Al3PAs2 (space group #44), at p = 8 GPa by GGA-PBEsol (remark: without LO-TO splitting) -> highest optical phonon frequency at Γ 469 cm⁻¹
Sc2S (space group #129), ε_biax = -0.75% in the (100) plane by HSE (remark: without LO-TO splitting) -> highest optical phonon frequency at Γ 355 cm⁻¹
Na2GeMoN4 (space group I-4), +1.6% uniaxial strain along [001] by GGA-PBEsol (remark: without LO-TO splitting) -> highest optical phonon frequency at Γ 957 cm⁻¹
O1-nickel dioxide by rVV10 (remark: doubtful: it relaxed to a cell whose proportions differ from the given one's by over 8%; without LO-TO splitting) -> highest optical phonon frequency at Γ 613 cm⁻¹
CuAl2-type iron digermanide, at p = 3 GPa by r²SCAN (remark: without LO-TO splitting) -> highest optical phonon frequency at Γ 329 cm⁻¹
AlCsSeS (space group #40), +1% [001] uniaxial strain, lateral dimensions fixed by GGA-PBEsol (remark: without LO-TO splitting) -> highest optical phonon frequency at Γ 492 cm⁻¹
Sn2Ag2LaSr (space group #164) by GGA-PBEsol (remark: without LO-TO splitting) -> highest optical phonon frequency at Γ 162 cm⁻¹
InZnPtBa (space group #160), uniaxially strained by +1.5% along [0001] by r²SCAN (remark: without LO-TO splitting) -> highest optical phonon frequency at Γ 185 cm⁻¹
CuAgGeS2Te (space group Cm) by PET-MAD-S 1.6 (machine-learned potential) (remark: without LO-TO splitting) -> highest optical phonon frequency at Γ 360 cm⁻¹
AgEuSF (space group #129) by HSE12s (remark: without LO-TO splitting) -> highest optical phonon frequency at Γ 314 cm⁻¹
Hg2SrGe2 (space group #139) by PET-OMAD-S (machine-learned potential) (remark: without LO-TO splitting) -> highest optical phonon frequency at Γ 138 cm⁻¹
rock-salt TiC (space group Fm-3m), +1.5% uniaxial strain along [001] by HSE (remark: without LO-TO splitting) -> highest optical phonon frequency at Γ 534 cm⁻¹
Sc2AsN (space group #123) by PET-OMat-S (machine-learned potential) (remark: without LO-TO splitting) -> highest optical phonon frequency at Γ 378 cm⁻¹
ordered AlAs0.4Sb0.6 (space group #119) by GGA-PBEsol (remark: without LO-TO splitting) -> highest optical phonon frequency at Γ 352 cm⁻¹
Pt2Cs4S2TeSe (space group #8), at p = 8 GPa by GGA-PBEsol (remark: without LO-TO splitting) -> highest optical phonon frequency at Γ 356 cm⁻¹
Heusler InCu2Sc by GGA-PBEsol (remark: without LO-TO splitting) -> highest optical phonon frequency at Γ 237 cm⁻¹
Ga2CuPd3 (space group #123) by MACE-MPA-0 (machine-learned potential) (remark: without LO-TO splitting) -> highest optical phonon frequency at Γ 179 cm⁻¹
CoZr2As4 (space group #115) by PET-OMat-S (machine-learned potential) (remark: without LO-TO splitting) -> highest optical phonon frequency at Γ 316 cm⁻¹
hafnium trisulfide (space group #11) by LDA (remark: without LO-TO splitting) -> highest optical phonon frequency at Γ 497 cm⁻¹; vs experimental value: highest zone-centre phonon 525 cm⁻¹ (ZrSe3 type, Bu mode, S-S pair stretch, infrared transmission)
BaCaMg (space group I4mm), +2% biaxial strain in the (110) plane by PET-OMat-S (machine-learned potential) (remark: without LO-TO splitting) -> highest optical phonon frequency at Γ 170 cm⁻¹
Rb2PdS2 (space group Immm) by GGA-PBEsol (remark: without LO-TO splitting) -> highest optical phonon frequency at Γ 319 cm⁻¹
LaBi4AgS8 (space group R3m) by r²SCAN (remark: without LO-TO splitting) -> highest optical phonon frequency at Γ 307 cm⁻¹
Hg2ZnCdSTe3 (space group #38) by vdW-DF2 (remark: without LO-TO splitting) -> highest optical phonon frequency at Γ 193 cm⁻¹
Hf2S (space group P63/mmc), +2.4% biaxial strain in the (10-10) plane, other dimensions held by MACE-MPA-0 (machine-learned potential) (remark: without LO-TO splitting) -> highest optical phonon frequency at Γ 258 cm⁻¹